PBE predicts that a (111) surface slab of Mo (approx. thickness 13 Å, In instead of the outermost Mo) has an average nearest-neighbor distance of 2.669 angstrom, a distance between the outermost atomic planes of 12.27 angstrom and a nearest-neighbor distance between a substituted site and the rest of the film of 2.896 angstrom. PBE gives InNb3 (#223) a near-Fermi-level density of states (DOS, window half-width ≈ 0.4 eV) of 1.357 states/eV per atom.